Computed values

silicon tetrachloride (space group I4̄3m)
functional: GW (G0W0 from HSE06)
theoretical direct band gap: 10.22 eV

CH₂N₄ (space group P1)
functional: HSE06+D3(BJ)
theoretical direct band gap: 7.125 eV